Calculated properties

## monoclinic hafnia, Ru incorporated on the Hf sublattice (Ru_Hf), charge -3, spin 1/2, about C1 symmetry, nucleus: Ru with 4 O at 2.02 to 2.13 Å and 1 Hf at 2.67 Å, part of the defect and with the most spin
r2SCAN on HSE06 geometries results
remark: transition-metal guests' couplings missed their lab check; this charge is never the stable one; the orbital term is left out, and may be large
A_iso(¹⁰¹Ru): -151 MHz
axial component b of the ¹⁰¹Ru hyperfine tensor (A∥ = A_iso + 2b): -20.9 MHz